DFT results

Calculations on PbPdSi(P₂O₇)₂ [P2₁/m] with DFT-r2SCAN yield an electronic dielectric constant of 3.25, an ionic permittivity of 6.42, an index of refraction (n) of 1.80, a birefringence Δn of 0.107, a below-gap reflectance of 0.082 and an optical polarizability of 25.7 Å³ per formula unit.
With r²SCAN and r²SCAN+rVV10, we obtain for SrSe₃ [P4̄2₁m] (remark: signs depend on the cell's orientation) a lattice contribution to the linear electro-optic coefficient r63 of 1.17 pm/V and a lattice contribution to the linear electro-optic coefficient r41 of -0.03 pm/V.
Calculations on TiS [P63/mmc] (at 300 K) with DFT-r2SCAN yield a cubic-to-harmonic force ratio in percent at classical thermal displacements of 16, a four-phonon percentage of the total scattering rate of heat-carrying phonons of 5 and a coherences' conductivity κ_C as a percentage of total lattice thermal conductivity of 1.
Calculations on CaCrO(AsO₄) [C2/c] (at 600 K) with r²SCAN+U yield a median mean free path of heat carriers of 5.9 nm, a median heat-carrier speed of 3.6 km s⁻¹ and a median lifetime of the phonons responsible for heat conduction of 1.4 ps.
With DFT-r2SCAN, we obtain for dinickel phosphide [P6̄2m] a superconducting critical temperature T_c at μ* = 0.10 of 1.7 K and a superconducting critical temperature T_c at μ* = 0.16 of 0.50 K.
Calculations on β-hafnium nitride iodide (at 300 K) with r²SCAN+rVV10 yield a κ_L of 14 W m-1 K-1, an isotope-pure lattice thermal conductivity (LTC) of 14 W m-1 K-1, a κ_lat (grain size 100 nm) of 8.1 W m-1 K-1, a lattice thermal diffusivity of 8.0 mm²/s, an isochoric volumetric heat capacity of 1.70 MJ/(m³ K) and an anharmonic phonon linewidth as a percentage of phonon frequency (weighted by heat capacity) of 0.86.
With DFT-r2SCAN, we obtain for Na₂Zn₂Si₂O₇ [Ama2] (at 300 K) a frequency at which the normalised accumulated lattice thermal conductivity reaches 50% of 57 cm^-1 and a frequency at which the normalised accumulated lattice thermal conductivity reaches 90% of 110 cm^-1.
With r²SCAN+rVV10 and r²SCAN, we obtain for lead(II) sulfide [Cmcm] an electron–LO-phonon coupling constant α_e of 1.27, an electron polaron binding energy E_p of 34 meV, a Frohlich coupling strength for holes of 1.02, a polaronic binding energy of a hole of 25 meV, a polaron-renormalised hole mass of 0.29 m_e and a mean longitudinal optical phonon energy of 25 meV.
With DFT-HSE06, we obtain for Ta 4f7/2 core electrons in beta-tantalum oxynitride a BE relative to the VBM of 23.01 eV.
With DFT-r2SCAN, we obtain for CuAl5Se8 [C2] an ε(0) of 8.4.
With DFT-r2SCAN, we obtain for Yb(SeO₃)Cl [Pnma] (at 300 K) a κ_L along a in a single 100 nm grain of 0.80 W m-1 K-1, a single-grain lattice thermal conductivity κ_l (b axis, 100 nm grain) of 2.3 W m-1 K-1 and a c-axis lattice thermal conductivity of a single 100 nm grain of 1.4 W m-1 K-1.
Calculations on Ba5P4 [Cmce] with r²SCAN and r²SCAN+rVV10 yield an ε(0) of 22.5.